First-principles data

Within GGA-PBEsol, CrNiTe₂ [P-3m1] is found to have a volume of 18.8 Å³ per atom. CdBeSSe [P3m1] was studied in GGA-PBE, where its lowest optical phonon at the zone centre (negative if imaginary) equals 74.97 cm⁻¹. Within GGA-PBE, an ultrathin sheet of molybdenum(IV) sulfide is found to have a lattice constant a of 3.185 Å, a mean distance to the nearest neighbour of 2.413 Å, a height between the outermost atoms of 3.126 Å, a shortest distance from Mo to its first shell of neighbours of 2.413 Å and a longest distance from Mo to its first shell of neighbours of 2.413 Å. Within GGA-PBE, Ca₂TiCrO₆ [P4/mmm] is found to have a density of states at the Fermi level of 0.322 states/eV per atom, a spin polarisation near the Fermi level of 99.67 % and a largest spin moment on one atom of 1.799 μB. Experimentally, BiFeO3 (perovskite) has a saturation moment per atom of 0.01 μB (in a saturating field, 5 K, weak ferromagnetism of canted antiferromagnet, epitaxial film, SQUID magnetometry). Within GGA-PBE, tetragonal BFO is found to have a magnetic moment of 0.00 μB per atom. Within GGA-PBEsol, Ba2CoCuO6 [P-3m1] (-4.5% uniaxial strain along [0001], other dimensions held) is found to have a magnetic moment of 0.00 μB per atom. Fe₂Co₃Ga [P4/mmm] (-1.5% (100) biaxial strain) was studied in GGA-PBE, where its density of states within about 0.2 eV of the Fermi level equals 0.558 states/eV per atom, its spin polarisation near the Fermi level equals -39.28 % and its largest spin moment on one atom equals 2.659 μB. YAl2N3 [Cmc21] (+1% uniaxial strain along [010]) was studied in GGA-PBEsol, where its longest distance from Y to its first shell of neighbours equals 2.390 Å and its mean transverse strain equals -0.345 %.